Crystal  Symmetry  Case  Theory  Remark  Magnetic moment per atom [μB per atom]  experiment
θ-MnN  -  under biaxial strain of +2.4% in the (001) plane  HSE  -  0.00  -
Co3N  P6322  -1.5% biaxial strain in the (11-20) plane  GGA-PBEsol  -  0.60  -
TiNb2Au9  P-3m1  -  rVV10  doubtful: a missing or small moment may come from starting with too little spin, or none  0.00  -
Fe3Si  Fm-3m  -1.6% uniaxial strain along [001]  GGA-PBEsol  -  1.17  unstrained Fe3Si (D0_3, Fm-3m): saturation moment per atom 1.15 μB (polycrystal, 300 K, MPMS magnetometry)
AgNi2S4V  No. 111  -  optB86b-vdW  -  0.21  -
FePt4Ru  No. 65  -  AM05  -  0.62  -
Mn5Sn  Cmmm  on the lattice of Mn5Ge  GGA-PBEsol  -  0.51  -
AuO2F6  P-1  at 4 GPa  B3LYP  -  0.11  -
BaCu3O4  No. 65  +1.5% [001] uniaxial strain  GGA-PBEsol  -  0.05  -
AlCoRu  No. 63  under biaxial strain of +0.8% in the (001) plane  r2SCAN+rVV10  -  0.91  -
CMgMnNi2  No. 123  -  GGA-PBEsol  not the ground state  0.27  -
CdFeSn  P4/nmm  -  HSE  -  0.00  -